{"compound": "TiNbO4", "space_group": "Cmmm, orthorhombic", "method": "PBE+rVV10L", "density of electronic states g(E) within roughly 0.2 eV on either side of the Fermi level [states/eV per atom]": 0.578}
{"compound": "NbTa3", "space_group": "P4/mmm, tetragonal", "method": "DFT (PBEsol)", "density of electronic states g(E) within roughly 0.2 eV on either side of the Fermi level [states/eV per atom]": 1.369, "avg. Fermi velocity v_F [10⁵ m/s]": 5.196}